Computed values

r²SCAN predicts that ScMgRhCu in F$\bar{4}$3m, No. 216 has an occupation n_3d per Sc atom of 1.9, an occupied Sc 3d band centre relative to E$_F$ of -2.37 eV, an occupation n_4d per Rh atom of 8.7, an occupied Rh 4d band centre relative to E$_F$ of -2.49 eV, an occupation n_3d per Cu atom of 9.8 and an occupied Cu 3d band centre relative to E$_F$ of -3.38 eV.